Computed values

When NaPaF6 in No. 84 is calculated with r2SCAN+rVV10, the energy of formation is -3.87 eV/atom.